At the HSE06 level, regular Si-Si bond + 2 H, near the SiO2/Si0.75Ge0.25(001) interface (Si0.75Ge0.25 strained to Si) (1.5 Å into the Si0.75Ge0.25 from interface 1) (remark: one site in one model; shallow levels aren't counted; includes a wider rearrangement of the stack; its depth differs with its charge) shows a charge state with the lowest formation energy at every Fermi level in the Si0.75Ge0.25 gap of 0.00 e.